First-principles data

melt-quenched amorphous InGaZnO4 (quench rate 270 K/ps), In atom (bonded to 5 O; 3.17 Å from the defect) at interstitial H (charge -1; as a hydroxyl; nearest metals Zn at 2.1 Å, Ga at 2.3 Å, Ga at 2.5 Å, In at 2.9 Å and In at 3.2 Å) by r2SCAN meta-GGA (remark: not checked against measurements; a learned potential made the glass; metals trap two of the electrons, and in HSE06 such forms are almost never as stable as charge +1; includes a lasting rearrangement of the glass; without the cell's charged background, about 0.2 eV higher per unit of positive charge; with the core hole its sign may differ) → In 1s binding energy shift in the initial-state approximation, relative to the In mean in the pristine film -0.04 eV, change in the atom's initial-state In 1s binding energy on introducing the defect -0.10 eV
amorphous In-Ga-Zn oxide (In:Ga:Zn = 3:1:1), In atom (bonded to 6 O; to 5 O without the defect; 2.98 Å from the defect) at interstitial H (charge -1; as a hydroxyl; nearest metals Zn at 2.5 Å, Ga at 2.5 Å, Zn at 2.5 Å, In at 2.6 Å and In at 2.8 Å) by r2SCAN meta-GGA (remark: not checked against measurements; a learned potential made the glass; it may ionize in a larger cell; metals trap two of the electrons, and in HSE06 such forms are almost never as stable as charge +1; includes a lasting rearrangement of the glass; without the cell's charged background, about 0.2 eV higher per unit of positive charge; with the core hole its sign may differ) → In 1s binding energy shift in the initial-state approximation, relative to the In mean in the pristine film 0.09 eV, change in the atom's initial-state In 1s binding energy on introducing the defect -0.03 eV
amorphous form of In2O3, In atom (neighbours O at 2.08, 2.16, 2.21, 2.21, 2.23 and 2.27 Å; nearest metal In at 3.23 Å), defect-free, quenched sample 2 by r2SCAN meta-GGA (remark: not checked against measurements; a learned potential made the glass) → In 1s binding energy shift in the initial-state approximation, relative to the In mean in the pristine film -0.06 eV
amorphous In-Ga-Zn-O (In:Ga:Zn = 10:1:1), In atom (neighbours O at 2.10, 2.13, 2.21, 2.23, 2.24 and 2.27 Å; nearest metal In at 3.19 Å), defect-free, quenched sample 4 by r2SCAN meta-GGA (remark: not checked against measurements; a learned potential made the glass) → In 1s binding energy shift in the initial-state approximation, relative to the In mean in the pristine film -0.12 eV
amorphous In-Ga-O with In:Ga = 1:1, In atom (bonded to 5 O; 3.96 Å from the defect) at interstitial H (charge -1; as a hydroxyl; nearest metals In at 2.4 Å, Ga at 2.5 Å, In at 2.5 Å, In at 2.7 Å and Ga at 3.0 Å) by r2SCAN meta-GGA (remark: not checked against measurements; a learned potential made the glass; metals trap two of the electrons, and in HSE06 such forms are almost never as stable as charge +1; includes a lasting rearrangement of the glass; without the cell's charged background, about 0.2 eV higher per unit of positive charge; with the core hole its sign may differ) → In 1s binding energy shift in the initial-state approximation, relative to the In mean in the pristine film 0.04 eV, change in the atom's initial-state In 1s binding energy on introducing the defect -0.15 eV
amorphous In-Ga-Zn-O (In:Ga:Zn = 4:2:3), In atom (bonded to 5 O; 3.80 Å from the defect) at interstitial H (charge -1; as a hydroxyl; nearest metals Zn at 2.4 Å, Zn at 2.4 Å, Ga at 2.5 Å, Zn at 2.6 Å and Ga at 2.8 Å) by r2SCAN meta-GGA (remark: not checked against measurements; a learned potential made the glass; it may ionize in a larger cell; metals trap two of the electrons, and in HSE06 such forms are almost never as stable as charge +1; without the cell's charged background, about 0.2 eV higher per unit of positive charge; with the core hole its sign may differ) → In 1s binding energy shift in the initial-state approximation, relative to the In mean in the pristine film 0.07 eV, change in the atom's initial-state In 1s binding energy on introducing the defect -0.10 eV
amorphous In-Ga-Zn-O (In:Ga:Zn = 2:1:1), In atom (bonded to 6 O; 3.90 Å from the defect) at an O vacancy holding one H (charge +1; as H on metal; the missing O was bonded to 1 In, 1 Ga and 1 Zn; nearest metals Ga at 1.8 Å, In at 2.3 Å, Zn at 2.6 Å, Ga at 3.3 Å and Zn at 3.5 Å) by r2SCAN meta-GGA (remark: not checked against measurements; a learned potential made the glass; without the cell's charged background, about 0.2 eV higher per unit of positive charge; with the core hole its sign may differ) → In 1s binding energy shift in the initial-state approximation, relative to the In mean in the pristine film 0.46 eV, change in the atom's initial-state In 1s binding energy on introducing the defect -0.01 eV
amorphous In-Ga-Zn-O (In:Ga:Zn = 3:2:1), In atom (with a share of the trapped electrons; neighbours O at 2.16, 2.21 and 2.46 Å; nearest metal Ga at 3.00 Å; 1.43 Å from the defect) at an O vacancy (charge 0; the missing O was bonded to 3 In and 1 Ga; nearest metals In at 1.4 Å, Ga at 2.1 Å, In at 2.3 Å, In at 2.6 Å and Zn at 3.3 Å) by r2SCAN meta-GGA (remark: not checked against measurements; a learned potential made the glass; it may ionize in a larger cell; with the core hole its sign may differ) → In 1s binding energy shift in the initial-state approximation, relative to the In mean in the pristine film 0.46 eV, change in the atom's initial-state In 1s binding energy on introducing the defect 0.56 eV
amorphous In-Ga-Zn-O (In:Ga:Zn = 5:1:3), In atom (bonded to 6 O; 3.93 Å from the defect) at an O vacancy (charge +2; the missing O was bonded to 4 In; nearest metals In at 2.2 Å, In at 2.4 Å, In at 2.4 Å, In at 2.4 Å and Zn at 3.6 Å) by r2SCAN meta-GGA (remark: not checked against measurements; a learned potential made the glass; without the cell's charged background, about 0.2 eV higher per unit of positive charge; with the core hole its sign may differ) → In 1s binding energy shift in the initial-state approximation, relative to the In mean in the pristine film -0.49 eV, change in the atom's initial-state In 1s binding energy on introducing the defect 0.11 eV
amorphous In-Ga-Zn-O (In:Ga:Zn = 2:1:2), In atom (bonded to 5 O; to 6 O without the defect; 2.37 Å from the defect) at an O vacancy (charge +2; the missing O was bonded to 2 In, 1 Ga and 1 Zn; nearest metals Zn at 2.0 Å, Ga at 2.4 Å, In at 2.4 Å, In at 2.4 Å and Zn at 3.2 Å) by r2SCAN meta-GGA (remark: not checked against measurements; a learned potential made the glass; includes a lasting rearrangement of the glass; without the cell's charged background, about 0.2 eV higher per unit of positive charge; with the core hole its sign may differ) → In 1s binding energy shift in the initial-state approximation, relative to the In mean in the pristine film 0.21 eV, change in the atom's initial-state In 1s binding energy on introducing the defect 0.49 eV
amorphous In-Zn-O with In:Zn = 1:5, In atom (bonded to 5 O; 2.33 Å from the defect) at an O vacancy (charge 0; the missing O was bonded to 3 In; nearest metals In at 1.8 Å, In at 1.9 Å, In at 2.3 Å, Zn at 3.1 Å and Zn at 3.2 Å) by r2SCAN meta-GGA (remark: not checked against measurements; a learned potential made the glass; with the core hole its sign may differ) → In 1s binding energy shift in the initial-state approximation, relative to the In mean in the pristine film 0.30 eV, change in the atom's initial-state In 1s binding energy on introducing the defect 0.42 eV
amorphous In-Ga-Zn oxide (In:Ga:Zn = 5:1:6), In atom (bonded to 6 O; 3.46 Å from the defect) at interstitial H (charge -1; as H on metal; nearest metals In at 1.9 Å, In at 1.9 Å, In at 2.8 Å, Zn at 3.0 Å and Zn at 3.2 Å) by r2SCAN meta-GGA (remark: not checked against measurements; a learned potential made the glass; usually not the lowest form at this charge; without the cell's charged background, about 0.2 eV higher per unit of positive charge; with the core hole its sign may differ) → In 1s binding energy shift in the initial-state approximation, relative to the In mean in the pristine film -0.12 eV, change in the atom's initial-state In 1s binding energy on introducing the defect -0.01 eV